Calculated properties

cubic AgNi<sub>4</sub>Sn (F-43m, cubic) was studied in HSE, where its formation energy from the elements equals 0.15 eV atom⁻¹.
rock-salt NaCl (Fm-3m) (+2.4% biaxial strain in the (110) plane, other dimensions held) was studied in QSGW, where its calculated E<sub>g</sub>^dir equals 9.189 eV. Measurements on unstrained NaCl (rock-salt, Fm-3m) find a band gap of 8.5 eV (approximate).
trigonal HfZrPtS<sub>6</sub> (P3m1, trigonal) (+0.75% biaxial strain in the (0001) plane) was studied in r²SCAN+D3(BJ), where its lowest zone-centre optic mode frequency (negative when imaginary) equals 22.95 1/cm.
triclinic TeS (P1, triclinic) (-3% biaxial strain in the (001) plane) was studied in optPBE-vdW, where its volume equals 28.7 A^3/atom.
Within HSE, tetragonal CsLiMnTe<sub>2</sub> (I-4m2, tetragonal) (remark: not the ground state) is found to have a maximum local spin moment of 4.649 μ_B.
LuNiAs (P63/mmc) was studied in GGA-PBEsol, where its bulk elastic modulus equals 124 GPa.
Within HSE, triclinic Ca<sub>2</sub>Sb<sub>2</sub>O<sub>7</sub> (P-1, triclinic) is found to have a calculated E<sub>g</sub>^dir of 4.127 eV.
Within PET-OMat-S (machine-learned potential), monoclinic NiBi<sub>2</sub> (C2/m, monoclinic) (+1.6% uniaxial strain along [001]) is found to have a volume of 24.4 A^3/atom.
Within TM, tetragonal MgCdSe<sub>2</sub> (P-4m2, tetragonal) (-2.4% biaxial strain in the (001) plane) is found to have a volume of 26.8 A^3/atom.
Within HSE, monoclinic Pb<sub>3</sub>SnS<sub>4</sub> (C2/m, monoclinic) is found to have a calculated band-gap energy of 0.51 eV.
Within PET-OMat-S (machine-learned potential), TiWPtAl3 (Amm2) is found to have a formation energy from the elements of -0.50 eV atom⁻¹.
ZrAgGa (C2/m) was studied in GGA-PBEsol, where its volume equals 17.9 A^3/atom.
B19 VPt (+3% uniaxial strain along [001]) was studied in r²SCAN, where its calculated band-gap energy equals 0.00 eV.
tetragonal Cd<sub>2</sub>SnGeAs<sub>4</sub> (I-42m, tetragonal) was studied in GGA-PBEsol, where its elastic constant C<sub>33</sub> equals 82.67 GPa, its elastic constant C<sub>44</sub> equals 31.99 GPa, its Poisson's ratio ν<sub>H</sub> in the Hill approximation equals 0.320, its longitudinal acoustic velocity (polycrystalline average) equals 3.971 km/s, its polycrystalline shear wave velocity equals 2.043 km/s and its Debye temperature (elastic) equals 228.6 K.
trigonal SnGe<sub>5</sub> (P3m1, trigonal) (at 3 GPa) was studied in GFN1-xTB (tight binding), where its lowest zone-centre optic mode frequency (negative when imaginary) equals 31.32 1/cm.
Within r²SCAN, orthorhombic SrCaZnBiAs (Cmc2<sub>1</sub>, orthorhombic) is found to have a crystallographic density D<sub>x</sub> of 5.654 g/cc, an average nearest-neighbour interatomic distance of 2.857 Å, a cell parameter a of 4.463 Å, a cell parameter along the b axis of 17.75 Å, a unit-cell edge length c of 7.075 Å and an average distance from As to its 2 nearest neighbors of 2.669 Å.
Within r²SCAN, trigonal In<sub>2</sub>GaSb<sub>3</sub> (P3m1, trigonal) is found to have a formation energy from the elements of -0.21 eV atom⁻¹.
BaTiN2 (#129) (lattice fixed to that of BaHfN2) was studied in HSE, where its calculated band-gap energy equals 1.79 eV.
Within r²SCAN, PtAl7 (P2/m) is found to have a ⟨d<sub>NN</sub>⟩ (Pt site, 12-fold coordination) of 2.770 Å.
Within HSE, HgCN2 (R-3m) (on the lattice of CdCN2) is found to have a calculated band-gap energy of 1.82 eV.
Within GGA-PBEsol, rhombohedral NaAl<sub>2</sub>BiO<sub>6</sub> (R3, rhombohedral) is found to have a Hill shear modulus of 81.15 GPa, an E<sub>VRH</sub> of 205.6 GPa, an elastic constant C<sub>11</sub> of 299.5 GPa, an elastic constant C<sub>12</sub> of 126.6 GPa and an elastic constant C<sub>13</sub> of 66.64 GPa.
hexagonal PdAgO<sub>2</sub> (P6<sub>3</sub>/mmc, hexagonal) was studied in PBEsol+DMFT, where its calculated band-gap energy equals 0.00 eV.
Sr5SSe4 (I4/mmm) (at 2 GPa) was studied in AK13, where its calculated band-gap energy equals 3.82 eV.
Within SevenNet-0 (machine-learned potential), tetragonal Fe<sub>2</sub>Co<sub>3</sub>Ni (P4mm, tetragonal) is found to have a Hill shear modulus of 82.58 GPa, an E<sub>VRH</sub> of 216.8 GPa, an elastic constant C<sub>11</sub> of 328.9 GPa, an elastic constant C<sub>12</sub> of 67.27 GPa, an elastic constant C<sub>13</sub> of 158.5 GPa and an elastic constant C<sub>33</sub> of 334.0 GPa.
orthorhombic MgGeZn<sub>2</sub>O<sub>4</sub> (Pmm2, orthorhombic) was studied in GGA-PBEsol, where its volume equals 13.4 A^3/atom.
Within MACE-MPA-0 (machine-learned potential), tetragonal Sr<sub>4</sub>MgO<sub>5</sub> (I4/mmm, tetragonal) (remark: without LO-TO splitting) is found to have a top zone-centre optical mode of 592 1/cm.
Within r²SCAN, trigonal BaSn<sub>2</sub>Te<sub>3</sub> (P-3m1, trigonal) is found to have an effective mass of electrons of 0.20 m₀.
Within PET-OMAD-S (machine-learned potential), tetragonal Zn<sub>3</sub>Al (I4/mmm, tetragonal) is found to have an elastic constant C<sub>11</sub> of 152.9 GPa, an elastic constant C<sub>12</sub> of 66.85 GPa, an elastic constant C<sub>13</sub> of 61.54 GPa, an elastic constant C<sub>33</sub> of 156.8 GPa and an elastic constant C<sub>44</sub> of -2.59 GPa.
Within PET-MAD-S 1.6 (machine-learned potential), trigonal Al<sub>2</sub>PSb (P3m1, trigonal) (at 2 GPa) is found to have a volume of 24.1 A^3/atom.
Within r²SCAN+SOC, YZnSn2 (P4/nmm) (+0.5% biaxial strain in the (001) plane) is found to have a volume of 23.4 A^3/atom.
BaPbBO3Br (P3) was studied in GGA-PBEsol, where its volume equals 22.3 A^3/atom.
Within r²SCAN, hexagonal LaCuSn (P6<sub>3</sub>mc, hexagonal) is found to have a Poisson's ratio ν<sub>H</sub> in the Hill approximation of 0.246, a longitudinal acoustic velocity (polycrystalline average) of 4.263 km/s, a polycrystalline shear wave velocity of 2.475 km/s and a Debye temperature (elastic) of 279.1 K.